DFT results

formula; system; functional; remark; result
PtF2 adsorbed on Pt(111); -; RPBE//rev-vdW-DF2; the same calculation in rev-vdW-DF2 missed its lab check; "adsorption energy (negative if bound) -1.64 eV; formation energy (against Pt(s), HF(g) and H2(g)) 2.23 eV"
Ta(NMe2)5 adsorbed on fluorinated β-Ga2O3(010), with 2.9 terminal F and 8.7 bridging F per nm²; coverage 0.73 per nm², intact; HSE06-D3//r2SCAN+rVV10; "not checked against measurements; partly dissociated, with a bond stretched by over 18%; the surface is metastable, as it has a lower form; a bond of the surface opens"; adsorption energy (negative if bound) -2.81 eV
atomic Cl adsorbed on Ru/Si-terminated CsCl-type RuSi(110) precovered with 6.2 CO per nm²; periodic surface cell of 0.97 square nanometres; RPBE//rev-vdW-DF2; "the same calculation in rev-vdW-DF2 missed its lab check on clean surfaces; the surface itself rearranges"; "adsorption energy (negative if bound) -2.47 eV; change in adsorption energy from the clean surface (positive if weaker) 0.05 eV"
S adsorbed on the clean m-HfO2(-111) surface; at an adsorbate coverage of 0.76 per square nanometre; HSE06-D3//r2SCAN+rVV10; not checked against measurements; adsorption energy (negative if bound) -2.76 eV
N2H4 adsorbed on bare wurtzite ZnO(10-10); coverage 0.75 per nm², intact; rev-vdW-DF2//r2SCAN+rVV10; -; adsorption energy (negative if bound) -1.83 eV
atomic Cl adsorbed on Si-terminated NbSi2(10-12) precovered with 9.1 Cl per nm²; 1.53 nm² cell; optB88-vdW//rev-vdW-DF2; "the same calculation in rev-vdW-DF2 missed its lab check on clean surfaces; the surface itself rearranges; the layer rearranges into a higher form than its reference, and a lower one may exist; the layer has a lower arrangement that the search missed; the search may have missed a lower arrangement of the layer; may include a further rebuilding of the surface"; "adsorption energy (negative if bound) -3.47 eV; change in adsorption energy from the clean surface (positive if weaker) 0.21 eV"
RuCp2 adsorbed on bare diamond(100), with symmetric dimers (2×1); intact molecule, surface coverage 0.99 nm^-2; r2SCAN+rVV10; "this method missed its lab check; partly dissociated, with a bond stretched by over 18%; at best metastable, as a reacted form is lower in r2SCAN+rVV10"; adsorption energy (negative if bound) -4.44 eV
HNMe2 adsorbed on Si(111), with one OH on each top Si atom; intact molecule, surface coverage 0.87 nm^-2; ωB97M-V//r2SCAN+rVV10; "not checked against measurements; an idealized termination"; adsorption energy (negative if bound) -0.76 eV